Calculated properties

| compound | case | theory | remark | m_opt,a of the pristine host under rigid-band electron doping to the same carrier concentration [m0] | rigid-band optical effective mass of the undoped host along the b axis at the same electron density [m0] | c-axis optical effective mass of the undoped host at the same electron density in the rigid-band approximation [m0] |
|---|---|---|---|---|---|---|
| MgZnO2 (Pmc21) with In on 12.5% of the Mg sites (2.6×10²¹ cm⁻³) | ordered alloy, periodic array of neutral dopants, at the undoped r2SCAN lattice, no spin-orbit coupling | r²SCAN | the same calculation in HSE06 missed its lab check | 0.591 | 0.612 | 0.599 |